Simulation summary

| Compound | Symmetry | Theory | Lowest optical phonon at the zone centre (negative if imaginary) [cm⁻¹] |
|---|---|---|---|
| ordered WGe$_{0.5}$Si$_{1.5}$ | Amm2 | PET-OMAD-S (machine-learned potential) | 145.4 |
| GaAlAsSb | R3m | GGA-PBE | 56.01 |